| compound | space group | case | functional | remark | result |
|---|---|---|---|---|---|
| diamond cubic Si | Fd-3m | interstitial Mo, charge +1, spin 1/2, about C3v symmetry, nucleus: Si with 4 Si at 2.35 to 2.36 Å, 4.5 Å from the atom with the most spin, mean of 6 alike | DD-PBE0 on HSE06 geometries | sensitive to the k-mesh | ∫(ρ↑ − ρ↓) dV over the atom's Voronoi cell 0.003 electrons |
| α-quartz silica | P3_221, #154 | C_O-P_Si pair, charge +1, spin 1, about C1 symmetry, nucleus: Si with 3 O at 1.60 to 1.61 Å and 1 C at 1.82 Å, 1.82 Å from the atom with the most spin | HSE06 | - | ∫(ρ↑ − ρ↓) dV over the atom's Voronoi cell 0.018 electrons; s-orbital spin population in the atom's PAW sphere -0.007 electrons; N_p↑ − N_p↓ in the atom's PAW sphere -0.009 electrons; N_d↑ − N_d↓ in the atom's PAW sphere 0.010 electrons |
| 4H-SiC | P63mc | interstitial C next to interstitial O, 4H polytype, charge -1, spin 1/2, about Cs symmetry, nucleus: C with 4 Si at 1.84 to 1.91 Å, 2.74 Å from the atom with the most spin, mean of 2 alike | r2SCAN on HSE06 geometries | - | ∫(ρ↑ − ρ↓) dV over the atom's Voronoi cell 0.029 electrons |
| monoclinic hafnium oxide | - | point defect B_i, charge -2, spin 1/2, about C1 symmetry, nucleus: Hf with 7 O at 2.12 to 2.34 Å and 1 B at 2.26 Å, 2.26 Å from the atom with the most spin | PBEsol on HSE06 geometries | this charge is never the stable one | ∫(ρ↑ − ρ↓) dV over the atom's Voronoi cell 0.048 electrons |
| β-silicon nitride | P6_3/m, #176 | Ti_Si-Vac_N pair, charge -3, spin 1, on the N site with 3 Si at a mean 1.74 Å, about Cs symmetry, nucleus: Si with 4 N at 1.65 to 1.76 Å, 3.31 Å from the atom with the most spin, mean of 2 alike | PBEsol on HSE06 geometries | the ground state is unsure | ∫(ρ↑ − ρ↓) dV over the atom's Voronoi cell 0.014 electrons |